| Formula | Method | Remark | Result |
|---|---|---|---|
| Immm RbO(001) on Pnma SrZnO2(001) | r²SCAN+rVV10 with HSE06 band edges | - | valence band offset (RbO relative to SrZnO2) 2.56 eV; conduction band offset (RbO relative to SrZnO2) 2.20 eV |
| AlAs(110)/InGaP2(100) [zincblende (110)] heterojunction, lattice match 2 | HSE06 | not checked against measurements | valence band offset (AlAs relative to InGaP2) -0.17 eV; conduction band offset (AlAs relative to InGaP2) 0.02 eV |
| AlInN2(100) [wurtzite (11-20)]/As2Te3(001) heterojunction | r²SCAN+rVV10 with HSE06 band edges | - | valence band offset (AlInN2 relative to As2Te3) -1.11 eV; conduction band offset (AlInN2 relative to As2Te3) 0.74 eV |
| HgCdTe2(001) [zincblende (100)]/hexagonal BN(0001) heterojunction | r²SCAN+rVV10 with HSE06 band edges | - | valence band offset (HgCdTe2 relative to BN) 1.89 eV; conduction band offset (HgCdTe2 relative to BN) -3.19 eV |
| ZnSe(110)/BaB2Se6(001) heterojunction | r²SCAN+rVV10 with HSE06 band edges | - | valence band offset (ZnSe relative to BaB2Se6) -0.13 eV; conduction band offset (ZnSe relative to BaB2Se6) -0.38 eV |
| cubic CdS(110)/AlInP2(112) [zincblende (110)] heterojunction, lattice match 2 | r²SCAN+rVV10 | not checked against measurements | valence band offset (CdS relative to AlInP2) -0.69 eV; conduction band offset (CdS relative to AlInP2) -0.98 eV |
| AlGaAs2(112) [zincblende (110)]/SiGe(110) heterojunction, lattice match 2 | r²SCAN+rVV10 | not checked against measurements | valence band offset (AlGaAs2 relative to SiGe) -0.60 eV; conduction band offset (AlGaAs2 relative to SiGe) 0.09 eV |
| ZnPdF6(01-12)/FeAs2(010) heterojunction | r²SCAN+rVV10 with HSE06 band edges | - | valence band offset (ZnPdF6 relative to FeAs2) -2.41 eV; conduction band offset (ZnPdF6 relative to FeAs2) 0.16 eV |
| WS2(0001)/CaSc2O4(100) heterojunction | r²SCAN+rVV10 with HSE06 band edges | - | valence band offset (WS2 relative to CaSc2O4) 0.35 eV; conduction band offset (WS2 relative to CaSc2O4) -3.34 eV |
| AlGaN2(100) [wurtzite (11-20)]/BiNbO4(010) heterojunction | r²SCAN+rVV10 with HSE06 band edges | - | valence band offset (AlGaN2 relative to BiNbO4) 1.46 eV; conduction band offset (AlGaN2 relative to BiNbO4) 1.71 eV |
| CuCl(110)/SiGe(110) heterojunction, lattice match 2 | r²SCAN+rVV10 with HSE06 band edges | this method missed its lab check | valence band offset (CuCl relative to SiGe) -0.76 eV; conduction band offset (CuCl relative to SiGe) 0.59 eV |
| Cu3NbS4(110)/CaF2(110) heterojunction | r²SCAN+rVV10 with HSE06 band edges | - | valence band offset (Cu3NbS4 relative to CaF2) 4.09 eV; conduction band offset (Cu3NbS4 relative to CaF2) -2.83 eV |
| ScAl3N4(010) [wurtzite (11-20)]/Si(111) heterojunction | r²SCAN+rVV10 with HSE06 band edges | - | valence band offset (ScAl3N4 relative to Si) -2.59 eV; conduction band offset (ScAl3N4 relative to Si) 1.34 eV |
| RuGe(110)/Sc2O3(110) heterojunction | r²SCAN+rVV10 with HSE06 band edges | - | valence band offset (RuGe relative to Sc2O3) 3.69 eV; conduction band offset (RuGe relative to Sc2O3) -1.45 eV |
| BeTe(110)/AlInAs2(100) [zincblende (110)] heterojunction, lattice match 3 | HSE06 | this method missed its lab check | valence band offset (BeTe relative to AlInAs2) -0.24 eV; conduction band offset (BeTe relative to AlInAs2) 0.72 eV |
| AlN(11-20)/KHoS2(10-14) heterojunction | r²SCAN+rVV10 with HSE06 band edges | 4f levels left out | valence band offset (AlN relative to KHoS2) -0.55 eV; conduction band offset (AlN relative to KHoS2) 1.92 eV |
| AlGaAs2(100) [zincblende (110)]/Nb2Se9(010) heterojunction | r²SCAN+rVV10 with HSE06 band edges | - | valence band offset (AlGaAs2 relative to Nb2Se9) 0.22 eV; conduction band offset (AlGaAs2 relative to Nb2Se9) 0.48 eV |
| P4/nmm AcOBr(001) on P42/mnm FeGa3(001) | r²SCAN+rVV10 with HSE06 band edges | - | valence band offset (AcOBr relative to FeGa3) -2.80 eV; conduction band offset (AcOBr relative to FeGa3) 1.47 eV |
| MgPdF6(01-12)/CaCN2(01-12) heterojunction | r²SCAN+rVV10 with HSE06 band edges | - | valence band offset (MgPdF6 relative to CaCN2) -2.97 eV; conduction band offset (MgPdF6 relative to CaCN2) -3.58 eV |
| BP(111)B/InN(11-20) heterojunction | r²SCAN+rVV10 with HSE06 band edges | - | valence band offset (BP relative to InN) 0.55 eV; conduction band offset (BP relative to InN) 1.82 eV |
| As2Te3(201)/NaMgAs(001) heterojunction | r²SCAN+rVV10 with HSE06 band edges | - | valence band offset (As2Te3 relative to NaMgAs) -0.49 eV; conduction band offset (As2Te3 relative to NaMgAs) -1.58 eV |
| ZnSnSb2(110)/ZnTe(110) heterojunction | r²SCAN+rVV10 with HSE06 band edges | not checked against measurements | valence band offset (ZnSnSb2 relative to ZnTe) 0.83 eV; conduction band offset (ZnSnSb2 relative to ZnTe) -0.84 eV |
| P-4m2 InGaSb2(100) [zincblende (110)] on P63mc CuI(10-10) | r²SCAN+rVV10 with HSE06 band edges | - | valence band offset (InGaSb2 relative to CuI) 0.70 eV; conduction band offset (InGaSb2 relative to CuI) -1.78 eV |
| I-42d ZnSnSb2(100) on I-42d CuInTe2(001), fit 2 | r²SCAN+rVV10 | not checked against measurements | valence band offset (ZnSnSb2 relative to CuInTe2) -0.07 eV; conduction band offset (ZnSnSb2 relative to CuInTe2) -0.30 eV |